DFT results

HSE06 predicts that AlB$_{3}$N$_{4}$ [P$\bar{4}$m2] has a calculated smallest direct gap of 4.819 eV.
PBEsol predicts that Ba2AgP [R3m] has a calculated smallest direct gap of 0.966 eV.